the gas-phase dissociative ionization e⁻ + WO2(OtBu)2 → WO2(OtBu) + OtBu⁺ (rearranged) + 2 e⁻ by ωB97M-V//ωB97X-D3(BJ) (remark: not checked against measurements) => thermochemical reaction threshold ΔE(0 K) 10.61 eV
HfF4 (-111) surface, reaction Hf(C2H5)3* + F* + Zn(C2H5)2(g) → Hf(C2H5)4* + ZnF(C2H5)(g) at a top Hf atom (originally bonded to 6 F), 1.78 nm² cell by ωB97M-V//r²SCAN+rVV10 (remark: not checked against measurements) => ΔE_rxn for the ligand-uptake step 1.68 eV
one Na atom on free-standing pristine monolayer 1H-WSe2, at 6% biaxial tension, at the transition state for passing through by r²SCAN+rVV10 => energy cost of deforming the sheet 3.38 eV
alpha-Al2O3 (R-3c), N_O–Si_Al, charge +1, spin 1/2, about C1 symmetry, nucleus: Al with 5 O at 1.82 to 1.99 Å and 1 N at 2.16 Å, 2.16 Å from the atom with the most spin by r²SCAN on HSE06 geometries => ²⁷Al nuclear quadrupole coupling constant (NQCC) 3.70 MHz, net spin within the atom's Voronoi cell 0.013 electrons
host Si-O bond close to the interface of an amorphous La2O3 film on amorphous SiO2, 2.7 Å into the amorphous SiO2 from interface 1, total charge 0, reaction: Si-O + NH3 → Si-NH2 + H-O by RPBE (remark: one path at one site in one model; not checked against measurements) => ΔE‡ (forward) 2.59 eV, Ea,rev 2.79 eV, EFS − EIS -0.19 eV
clean Si0.5Ge0.5(100)-p(2×2) with buckled dimers, Zn atom (bonded to 2 C, and to Ge of the surface) of intact adsorbed ZnEt2, coverage 0.82 per nm² by PBEsol ΔSCF on r²SCAN+rVV10 geometries (remark: its lab check passed, but had no case like this; one random arrangement of the alloy; its calibration, in a metal, may not carry over; at best metastable, as a reacted form is lower) => Zn 2p3/2 core ionization energy (relative to the vacuum level of the surface with no adsorbate, calibrated using one experimental peak) 1026.19 eV
first intermediate of Si-Si bond rupture in the silicon model cluster SiH(SiH3)2-SiH3 by HF2⁻ in water, 1 further explicit water, etchant at 1 mol/L, associative path; at this point: adduct by B3LYP-D4/C-PCM => Si(central)–Si(leaving) bond length 2.342 Å, silicon–fluorine distance in the new bond 1.937 Å, ∠(new bond, bond to LG) 91 deg
Si(100)-2×1 with both atoms of every dimer capped by a single H, reaction Si-H* + Cu(hfac)2 → Si-Cu(hfac)* + Hhfac (ligand exchange on a hydrogen-ended surface), 1.18 nm² cell by RPBE//r²SCAN+rVV10 (remark: not checked against measurements) => Ea,overall incl. desorption (largest energy increase from any state to a later one) 1.81 eV
reaction Co(EtCp)2* → Co(EtCp)* + (EtCp)* on Co/Si-terminated CoSi2(110) by rev-vdW-DF2 (remark: this method puts whole depositions too far uphill) => ΔE_rxn (species adsorbed separately) -1.57 eV
GaP (110) surface, no adsorbates, etch step *PH + HF(g) → F (on 1 Ga) + *PH-H (HF splitting its H-F bond; once the site has reacted with 1 HF), 1.25 nm² cell by RPBE//r²SCAN+rVV10 (remark: not checked against measurements) => initial-state adsorption energy E_ads (negative values indicate binding) -0.51 eV, reaction energy referenced to the separated reactants 0.39 eV
GaF3(01-12) (6-fold coordinated site), reaction Ga* + 3 F* + 3 HCOOH(g) → Ga vacancy + Ga(HCOO)3(g) + 3 HF(g) at a top Ga atom (originally bonded to 6 F), 2.01 nm² cell by rev-vdW-DF2//r²SCAN+rVV10 (remark: r2SCAN+rVV10 missed its lab check on which materials etch) => overall reaction energy, normalised to the number of atoms removed 3.10 eV
reactant complex of the gas-phase ligand exchange NiCp(NO) + AlH3 → NiH(NO) + AlH2Cp, singlet by ωB97M-V//ωB97X-D3(BJ) (remark: not checked against measurements; spin-contaminated) => enthalpy minus the summed enthalpies of the isolated reactants, all at 298 K -24.9 kJ mol⁻¹
gaseous CoClBr, name: bromochlorocobalt by binary-encounter-Bethe (BEB) theory on Hartree-Fock orbitals with an ωB97M-V threshold (remark: not checked against measurements) => electron-impact total ionization cross section (TICS) at 12 eV 0.116 Å²
c-BN, Mg_B–H_i, in its lowest form at each charge by DD-r²SCAN (remark: not checked against measurements) => relaxation volume for q = +1, EF at the VBM 12.2 Å3, relaxation volume in charge state +1 with the Fermi level at the conduction band minimum 12.8 Å3, min. slope of formation energy vs. (001) biaxial tensile strain across orientational variants of the defect, q = +1, EF = VBM -510 meV/%, maximum dE_f/dε over defect orientations for biaxial tensile strain in the (001) plane, q = +1, EF at the VBM -480 meV/%, rate of change of the formation energy with uniaxial-stress tensile strain along [110], q = +1, Fermi energy at the valence band edge, lowest value over orientations -286 meV/%, max ∂E_form/∂ε for [110] uniaxial stress, tension positive, maximum taken over orientations, charge state q = +1, εF = VBM -229 meV/%
N dangling bond (back-bonded to two Ga and one Al) near the Al2O3/Al0.25Ga0.75N(0001) interface, 1.1 Å into the Al0.25Ga0.75N from interface 2, the N face, (000-1), of Al0.25Ga0.75N against Al2O3, total charge 0, reaction: N-H → bare N + H on a nearby anion by r2SCAN (remark: one path at one site in one model; the end is hardly a minimum; only H's modes are counted, with one too many at the saddle; not checked against measurements) => ZPE(TS) − ZPE(initial state), H isotope -0.142 eV, zero-point vibrational energy (ZPVE) correction to the forward barrier height, deuterium case -0.101 eV, ΔZPE‡_rev (H) -0.113 eV, zero-point vibrational energy correction to the reverse activation barrier, deuterium isotope -0.080 eV, ZPE(final state) − ZPE(initial state), H isotope -0.029 eV, ΔZPE of reaction for D -0.020 eV
Al3 N4 Y1 (Cm), point defect Au_Y, an ordered alloy by r²SCAN with HSE06 band edges (remark: spin-orbit coupling matters here, and is left out; less sure for a partly filled d or f shell; a charge may not be stable; the host's gap may be too narrow) => (+1/0) defect level above the top of the valence band 1.11 eV, (+1/0) defect level below the bottom of the conduction band 2.59 eV